First-principles data

Si2CN4 [Aea2], Er on C's site; r2SCAN (remark: a lower state may be missing); number of unpaired electrons outside 4f shells in charge state -3 0.0
cubic Dy₂O₃, Fe substitutional on Dy, at the 8a Wyckoff position with 6 O nearest neighbours, average distance 2.28 Å; r2SCAN; number of unpaired electrons outside 4f shells in charge state +2 3; number of unpaired electrons outside 4f shells in charge state +1 4; number of unpaired electrons outside 4f shells in charge state 0 5; number of unpaired electrons outside 4f shells in charge state -1 4; number of unpaired electrons outside 4f shells in charge state -2 3